Simulation summary

orthorhombic Ge3HfO8 (No. 71), -1.5% [010] uniaxial strain by DFT (PBEsol) => hole mass (harmonic mean over directions) 1.507 m_e, energy relative to the unstrained cell 2.677 meV/atom, uniaxial stress, positive in tension -5.247 GPa
cubic SnZnAgMg (No. 216) by PET-OMAD-S (machine-learned potential) => volume 19.1 Å³ per atom
orthorhombic HfCSi (No. 43), at 1.5 GPa by DFT (PBE) (remark: doubtful) => lattice constant b 7.121 Å
Ga3Hg3Se2STe3, nanosheet by DFT (PBEsol) (remark: doubtful) => work function 4.81 eV